Calculated properties

Tl2Cu(CO3)2 (P21/c) was studied in hybrid DFT (HSE06), where its magnitude of the largest Cu magnetic moment within atomic spheres equals 0.75 μ_B.